First-principles data

Task: estimate the r2SCAN+rVV10 shifted to the HSE06 gap result for C15H18N4O3 (P2_1).
Answer: onset of direct absorption at 1 per μm 4.39 eV, theoretical onset above band gap 0.03 eV, onset of direct absorption at 10 per μm 5.11 eV, direct absorption at 589 nm 0.00 per μm and efficiency of an ideal solar cell 0.5 μm thick by direct absorption 0.0 %

Q: What does r2SCAN+rVV10 shifted to the HSE06 gap give for Mg2I3Br (C2/m)?
A: The onset of direct absorption at 1 per μm is 4.96 eV, the theoretical onset above band gap is 0.59 eV, the onset of direct absorption at 10 per μm is 5.56 eV, the direct absorption at 589 nm is 0.00 per μm and the efficiency of an ideal solar cell 0.5 μm thick by direct absorption is 0.0 %.

Q: What does r2SCAN+U+rVV10 shifted to the HSE06 gap give for RbMnI2Cl (P4/mmm)?
A: The onset of direct absorption at 1 per μm is 3.79 eV, the theoretical onset above band gap is 0.48 eV, the onset of direct absorption at 10 per μm is 4.32 eV, the direct absorption at 589 nm is 0.00 per μm and the efficiency of an ideal solar cell 0.5 μm thick by direct absorption is 0.3 %.

Task: estimate the r2SCAN+rVV10 shifted to the HSE06 gap result for RbKAu2S2 (Amm2).
Answer: onset of direct absorption at 1 per μm 3.45 eV, theoretical onset above band gap 0.54 eV, onset of direct absorption at 10 per μm 3.74 eV, direct absorption at 589 nm 0.00 per μm and efficiency of an ideal solar cell 0.5 μm thick by direct absorption 1.8 %

Task: estimate the r2SCAN shifted to the HSE06 gap result for Na3Si3N5 (P-1).
Answer: onset of direct absorption at 1 per μm 5.13 eV, theoretical onset above band gap 0.83 eV, onset of direct absorption at 10 per μm 5.98 eV, direct absorption at 589 nm 0.00 per μm and efficiency of an ideal solar cell 0.5 μm thick by direct absorption 0.0 %

Q: What does r2SCAN+rVV10 shifted to the HSE06 gap give for C12H12Br4CuN2 (P-1)?
A: The onset of direct absorption at 1 per μm is 3.21 eV, the theoretical onset above band gap is 0.39 eV, the onset of direct absorption at 10 per μm is 3.96 eV, the direct absorption at 589 nm is 0.00 per μm and the efficiency of an ideal solar cell 0.5 μm thick by direct absorption is 1.9 %.

Q: What does r2SCAN shifted to the HSE06 gap give for Mg2SeS (P3m1)?
A: The onset of direct absorption at 1 per μm is 3.93 eV, the theoretical onset above band gap is 0.07 eV, the onset of direct absorption at 10 per μm is 5.26 eV, the direct absorption at 589 nm is 0.00 per μm and the efficiency of an ideal solar cell 0.5 μm thick by direct absorption is 0.1 %.

Q: What does r2SCAN shifted to the HSE06 gap give for Li2NbOF5 (C2)?
A: The onset of direct absorption at 1 per μm is 6.64 eV, the theoretical onset above band gap is 0.07 eV, the onset of direct absorption at 10 per μm is 7.47 eV, the direct absorption at 589 nm is 0.00 per μm and the efficiency of an ideal solar cell 0.5 μm thick by direct absorption is 0.0 %.

Task: estimate the r2SCAN shifted to the HSE06 gap result for orthorhombic barium metaniobate (C222_1).
Answer: onset of direct absorption at 1 per μm 4.54 eV, theoretical onset above band gap 0.10 eV, onset of direct absorption at 10 per μm 4.94 eV, direct absorption at 589 nm 0.00 per μm and efficiency of an ideal solar cell 0.5 μm thick by direct absorption 0.0 %

Task: estimate the r2SCAN shifted to the HSE06 gap result for SrEr2O4 (Pnma) (remark: 4f levels left out).
Answer: onset of direct absorption at 1 per μm 6.03 eV, theoretical onset above band gap 0.70 eV, onset of direct absorption at 10 per μm 6.45 eV, direct absorption at 589 nm 0.00 per μm and efficiency of an ideal solar cell 0.5 μm thick by direct absorption 0.0 %

Q: What does r2SCAN shifted to the HSE06 gap give for Ra2AmF8 (C2/m)?
A: The onset of direct absorption at 1 per μm is 3.89 eV, the theoretical onset above band gap is 0.43 eV, the onset of direct absorption at 10 per μm is 7.06 eV, the direct absorption at 589 nm is 0.00 per μm and the efficiency of an ideal solar cell 0.5 μm thick by direct absorption is 0.1 %.

Task: estimate the r2SCAN shifted to the HSE06 gap result for Na2Sn(PO4)2 (P-3).
Answer: onset of direct absorption at 1 per μm 6.49 eV, theoretical onset above band gap 0.67 eV, onset of direct absorption at 10 per μm 6.88 eV, direct absorption at 589 nm 0.00 per μm and efficiency of an ideal solar cell 0.5 μm thick by direct absorption 0.0 %